PBEsol gives a lone Mo adatom on the Si-alloyed Ta(110) surface, with Si in 25% of top-layer sites (remark: not checked against measurements; the adatom is metastable, as it's lower once it enters or rearranges the surface; it may sink or react before it hops; the added element's arrangement is assumed) a barrier for exchange with a surface atom of 0.851 eV.

r2SCAN+rVV10 predicts that a lone Co adatom on the Pd-alloyed Al(111) surface, with Pd in 25% of top-layer sites (remark: not checked against measurements; the search for paths was incomplete; the adatom is metastable, as it's lower once it enters or rearranges the surface; functionals disagree on its spin; the added element's arrangement is assumed) has a barrier for exchange with a surface atom of 0.236 eV.